Calculated properties

According to HSE06, a V_{Ge}^{0} center (site 2 of 3) in triclinic Ge3Sb2Se3Te3 in P1, triclinic (cell size N_atoms = 33) has a near-Fermi-level density of states (DOS, window half-width ≈ 0.4 eV) of 0.171 states/eV per atom.

According to r2SCAN, a Ta_{W} center in cubic F6ScW in Fm-3m, cubic (1 out of 4) (remark: doubtful: a missing or small moment may come from starting with too little spin, or none) has an a-axis length of 8.131 Å, a ⟨d_NN⟩ (dopant site, 6-fold coordination) of 1.993 Å and a relative change in volume per atom of 0.430 %.

According to PBEsol, a Sb_{As} center (site 1 of 3) in orthorhombic As4CuGe3 in Pmn21, orthorhombic (1 out of 16) has a substitutional energy of 0.3 eV.

According to HSE06, an Al_{Ta}^{0} center (site 2 of 2) in monoclinic AlLaO8Ta2 in Cm, monoclinic (cell size N_atoms = 24) (remark: doubtful) has a total magnetization of the cell of 2 Bohr magnetons and a maximum site-projected spin moment of 1.129 Bohr magnetons.

According to PBEsol, a Cu_{i}^{0} center in trigonal F6NaRhSr in P312, trigonal (27-atom simulation cell, with respect to the elemental phases) has a defect formation enthalpy ΔH_f of 2.5 eV.

At the r2SCAN level, tetragonal AlIr3NbSi in I4/mmm, tetragonal shows a heat of formation of -0.8 eV/atom.

At the PBEsol level, trigonal Ba3O6RuSb2 in P-3m1, trigonal shows a near-Fermi-level density of states (DOS, window half-width ≈ 0.4 eV) of 0.399 states/eV per atom.

According to HSE06, orthorhombic GaIn4P3Sb2 in Imm2, orthorhombic has an a-axis length of 4.277 Å, a lattice constant b of 4.298 Å, a lattice parameter c of 30.44 Å, a crystal density of 5.136 g/cc, a mean NN distance of 2.602 Å and an average bond length from Ga to its 4 closest atoms of 2.558 Å.

According to evGW0@r2SCAN, a S_{Sn}^{0} center in orthorhombic Ca2S4Sn in Pbam, orthorhombic (cell size N_atoms = 28) has a calculated widest band gap in the vicinity of the Fermi level of 2.151 eV and a calculated E_LUMO − E_HOMO of 2.151 eV. Experimentally, undoped Ca2S4Sn (orthorhombic) has a band gap of 2.32 eV.

At the r2SCAN+SOC level, an Ag_{Pd}^{0} center in orthorhombic AgPdSc in Cmcm, orthorhombic (36-atom simulation cell, with respect to the elemental phases) (remark: doubtful: it includes the strain energy of another functional's geometry) shows a defect formation enthalpy ΔH_f of 1.3 eV.

At the HSE06 level, a Zn_{Mn} center in monoclinic Mn2Na3O6Sb in C2/m, monoclinic (1 out of 6) shows a substitutional energy of 1.0 eV.

According to HSE06, a Mn_{Co} center (site 5 of 7) in trigonal Co7CuNi2 in P3m1, trigonal (dopant: Mn, 14.3%) (remark: doubtful: the cell isn't fully relaxed) has a near-Fermi-level density of states (DOS, window half-width ≈ 0.4 eV) of 0.395 states/eV per atom, a spin polarization near E_F of -42.15 %, a total magnetization of the cell of 17.12 Bohr magnetons and a maximum site-projected spin moment of 3.839 Bohr magnetons.

According to LDA (VWN), V2CoRu in P4/mmm has a net magnetization of 0.6 Bohr magnetons per atom.

According to r2SCAN+SOC, monoclinic Sn2SrTe3 in C2/m, monoclinic has a heat of formation of -0.8 eV/atom.

According to HISS, a hexagonal delafossite CuO2Y(11-20) slab (3.5 Å thick layer) has an ionisation energy of 6.3 eV.

At the PBEsol level, a V_{Cu}^{0} center in hexagonal Ba4CuIrZn2 in P-6m2, hexagonal (cell size N_atoms = 32) shows a near-Fermi-level density of states (DOS, window half-width ≈ 0.4 eV) of 0.802 states/eV per atom.